Simulation summary

Compound	Space group	Case	Functional	Remark	Result
rutile TiO2	-	uniaxial strain ∥ [001]: +2%	MACE-MPA-0 (machine-learned potential)	-	strain-induced change in total energy 4.407 meV atom⁻¹; σ (uniaxial, tension positive) 6.569 GPa
Mn2Sb2O5	P-3m1	-	PBEsol	doubtful	DOS within ~0.2 eV of EF 0.127 states/eV per atom; spin polarization near EF 71.11 %
Pb2CuZnO4	P4/mmm	-	LDA	-	formation energy -0.96 eV atom⁻¹
Ga3AlIn2N6	P31m	uniaxial [1-100] strain of +3%, laterally clamped	PW91	-	computed minimum direct band gap 1.158 eV